crystal; system; method; on-site force constant of Fe along the softest direction [eV/Å²]; middle eigenvalue of the on-site force-constant matrix of Fe [eV/Å²]; on-site IFC of Fe (stiffest axis) [eV/Å²]
tetragonal rutile tin(IV) oxide; Fe_Sn, defect charge -1, spin magnetic moment 5 μ_B; HSE06 hybrid DFT; 10.8; 11.8; 18.0